First-principles data

MgHgCd2Se4 (space group I-4), periodic 1/1 multilayer; MGGAC; directionally averaged hole effective mass (harmonic mean) 0.389 m0
ZrScCu4Ag6 (space group Pmn2_1), periodic 2/2 multilayer; r2SCAN; density ρ 8.870 g/cc; mean nearest-neighbour (NN) spacing 2.673 Å; a-axis lattice constant 5.044 Å; b lattice parameter 10.73 Å; cell parameter along the c axis 7.176 Å; average distance from Sc to its 16 nearest neighbors 3.069 Å